crystal & case & method & remark & result \\
\hline
Ga vacancy near the SiO2/GaN interface, polar faces & 0.6 Å into GaN from interface 1, Ga-face GaN (0001) / SiO2, mixed 3 N, 1 O coordination & HISS & one site in one model; includes a wider rearrangement of the stack; not converged with the cell's size; the same calculation in HSE06 missed its lab check & thermodynamic charge-state transition energy (+4/+3) from the valence band top of GaN 0.21 eV; thermodynamic charge-state transition energy (+3/+1) from the valence band top of GaN 1.47 eV \\
a Si dangling bond (backed by three N) with added O near the interface of Si3N4 on the polar faces of GaN & 1.0 Å into the amorphous Si3N4 from interface 2, the N face, (000-1), of GaN against Si3N4 & TASK & one site in one model; one charge is only metastable; a lower structure may be missing; the passivant also bonds to other atoms; the same calculation in HSE06 missed its lab check & thermodynamic charge-state transition energy (0/-1) from the valence band top of GaN 0.11 eV \\